formula & case & theory & remark & Bader charge of the reacting N atom at the transition state [e] & Bader charge of the reacting H atom at the transition state [e] & Bader charge of the reacting Ru atom at the transition state [e] & Bader charge of the reacting C atom at the transition state [e] \\
\hline
amorphous Si3N4 with 4.3×10¹⁴ cm⁻² NH2 and 4.3×10¹⁴ cm⁻² NH & reaction N-H* + Ru(EtCp)(dmpd) → N-Ru(dmpd)* + EtCpH (Ru(EtCp)(dmpd) = (2,4-dimethylpentadienyl)(ethylcyclopentadienyl)ruthenium) at a full inhibitor layer of acetic acid (bound by AcOH + NH2* → C2H3O2* + NH3; 4.3 per nm²), less one molecule per cell,, slab cell with a surface area of 1.16 nm² & r²SCAN+rVV10 & a spectator ligand has slipped on or left its metal; one patch of a glass that a learned potential made; the slab has a lower form & -2.03 & 0.00 & 0.87 & -0.08 \\